Computed values

ordered Cd0.8Hg0.2S [I-4m2], +1.5% shear, axes [100] and [001] by PBE -> hole mass (harmonic mean over directions) 0.243 m_e, energy relative to the unstrained cell 0.469 meV/atom, shear stress 0.379 GPa
CdCr6Ge [Pm-3] by PBEsol -> Poisson's ratio (Hill average) 0.288, longitudinal speed of sound in a polycrystal 6.477 km/s, transverse speed of sound in a polycrystal 3.534 km/s, elastic Debye temperature 506.9 K
ordered Sn0.5Ge0.5O2 [Cmmm] by HSE03 -> calculated smallest direct gap 2.607 eV
WC [P63mc] by LDA (VWN) -> density of states within about 0.2 eV of the Fermi level 0.443 states/eV per atom